{"compound": "ordered K₀.₂₅Na₁.₇₅BaMgP₂O₈", "space_group": "P1", "system": "Na interstitial (Naᵢ)", "method": "DFT (r2SCAN)", "partial atomic volume of a single added Na atom [Å3]": 36.8}
{"compound": "Nb₂Mo₂O₁₁ (niobium molybdenum oxide)", "space_group": "P2₁/c", "system": "interstitial Na (Naᵢ)", "method": "DFT (r2SCAN)", "partial atomic volume of a single added Na atom [Å3]": 0.0, "Na-induced change in net cell magnetic moment (one atom added) [μ_B]": 0.00}